Simulation summary

cubic rhodium (Fm-3m, no. 225), freestanding [110]-oriented nanowire, 1.67 nm in diameter,, periodic cell containing 43 atoms
functional: RPBE on rescaled r2SCAN geometries
remark: this method missed its lab check on elements' work functions
work function: 4.75 eV

PtAl (P213), free-standing 1.22 nm thick (100) film, 10 atomic layers, both faces Al/Pt-terminated and cut 0.92 Å above the next Al/Pt layer, with 4.2 F atoms/nm² adsorbed in an ordered layer on the top face
functional: PBEsol on rescaled r2SCAN geometries
remark: this method missed its lab check on elements' work functions
work function (mean of the top and bottom faces): 5.60 eV

NH3 adsorbed on Al/Ru-terminated RuAl(110), lateral cell area: 1.01 nm²
functional: rev-vdW-DF2
work function (3.9 per nm²): 2.64 eV
mean Bader charge per adsorbate (3.9 per nm²): 0.03 e
work function (4.9 per nm²): 2.52 eV
mean Bader charge per adsorbate (4.9 per nm²): 0.00 e
work function (5.9 per nm²): 2.50 eV
mean Bader charge per adsorbate (5.9 per nm²): -0.02 e

surface-bound N,N'-dimethylacetamidinato ligands on Al-terminated NiAl (100), 1.49 nm² cell, Me-amd: N,N'-dimethylacetamidinate
functional: rev-vdW-DF2
remark: a forced packing, past saturation
work function (4.7 per nm²): 1.87 eV
mean Bader charge per adsorbate (4.7 per nm²): -1.00 e

initially bare Ir(100), after adsorbing 10.2 I per nm², 1.18 nm² cell
functional: rev-vdW-DF2//r2SCAN+rVV10
remark: a rebuilt layer, which a real surface needn't reach; r2SCAN+rVV10 missed its lab check on level shifts
work function: 5.89 eV
change in work function from the unmodified surface: 0.08 eV

adlayer of NH2 on the Al-terminated (10-11) surface of Ni2Al3, lateral cell area: 1.21 nm²
functional: rev-vdW-DF2
remark: the surface itself rearranges; at best metastable in rev-vdW-DF2; may be far too high, as forms that rebuild the surface were set aside
work function (14.1 per nm²): 2.70 eV
mean Bader charge per adsorbate (14.1 per nm²): -0.87 e

cubic ScAl (Pm-3m, no. 221), isolated 1.18 nm thick (100) slab, 7 atomic planes thick, aluminum outermost on each side
functional: PBEsol on rescaled r2SCAN geometries
remark: this method missed its lab check on elements' work functions
work function: 3.85 eV

F/W(100) with 5.0 F atoms nm⁻² adsorbed on the originally clean surface, A = 0.80 nm² per surface cell
functional: r2SCAN+rVV10
remark: r2SCAN+rVV10's magnetism here may be an artefact; this method missed its lab check on level shifts
work function: 5.51 eV
change in work function from the unmodified surface: 1.08 eV

hexagonal cobalt (P63/mmc, no. 194), isolated 1.19 nm thick (0001) slab, slab of 6 atomic layers, ordered H adlayer (9.6 atoms/nm²) on the top surface
functional: r2SCAN on rescaled PBEsol geometries
remark: this method missed its lab check on elements' work functions
work function (mean of the top and bottom faces): 4.92 eV

cubic triniobium aluminide (Pm-3n, no. 223), freestanding [111]-oriented nanowire, 0.45 nm in diameter,, 8-atom Al2Nb6 repeat unit
functional: PBEsol on rescaled r2SCAN geometries
remark: this method missed its lab check on elements' work functions; partly reconstructed from the ideal cut
work function: 3.63 eV

cubic tantalum nitride (Fm-3m, no. 225), isolated 0.22 nm thick (100) slab, 1 monolayer
functional: PBEsol on rescaled r2SCAN geometries
remark: this method missed its lab check on elements' work functions
work function: 4.50 eV

cubic copper (Fm-3m, no. 225), isolated 1.07 nm thick (100) slab, slab of 6 atomic layers, ordered N adlayer (7.8 atoms/nm²) on the top surface
functional: DFT (r2SCAN)
remark: this method missed its lab check on elements' work functions; the adsorbed layer is unstable against desorbing as molecules
work function (mean of the top and bottom faces): 4.65 eV

tetragonal molybdenum disilicide (I4/mmm, no. 139), isolated 1.19 nm thick (101) slab, 12 atomic planes, both surfaces ending in Si 0.99 Å above the adjacent Mo plane as cut, ordered O overlayer adsorbed on the upper surface at a coverage of 7.4 atoms nm⁻²
functional: PBEsol on rescaled r2SCAN geometries
remark: this method missed its lab check on elements' work functions
work function (mean of the top and bottom faces): 5.72 eV

tetragonal zirconium trialuminide (I4/mmm, no. 139), isolated 2.8 nm thick (001) slab, D0₂₃, 19 atomic layers, symmetric Al termination, cleaved 2.14 Å above the next Al–Zr plane
functional: PBEsol on rescaled r2SCAN geometries
remark: this method missed its lab check on elements' work functions
work function: 4.19 eV

Pt2Al3 (P-3m1), free-standing 0.44 nm thick (10-10) film, 4 atomic layers, both faces Al-terminated
functional: PBEsol on rescaled r2SCAN geometries
remark: this method missed its lab check on elements' work functions
work function: 4.08 eV

Br/Al(100) with 0.8 Br atoms nm⁻² adsorbed on the originally clean surface, A = 1.27 nm² per surface cell
functional: r2SCAN+rVV10
remark: this method missed its lab check on level shifts
work function: 4.46 eV
change in work function from the unmodified surface: 0.04 eV